Calculated properties

Crystal & Symmetry & Method & net spin moment [μB per atom] \\
\hline
Ag2GeLi2O8SiZn2 & No. 4 & hybrid DFT (HSE06) & 0.00 \\